Within DFT-HSE06, a Se-for-O substitution in bixbyite Sc2O3 (remark: this charge state isn't settled) is found to have a nearest-neighbor Se-O distance (charge state +6) of 1.70 angstrom, a Se displacement from the ideal lattice site, charge state +6 of 2.17 angstrom, a nearest-neighbor Se-O distance (charge state +4) of 1.75 angstrom, a Se displacement from the ideal lattice site, charge state +4 of 1.78 angstrom, a nearest-neighbor Se-O distance (charge state +2) of 1.82 angstrom and a Se displacement from the ideal lattice site, charge state +2 of 0.78 angstrom.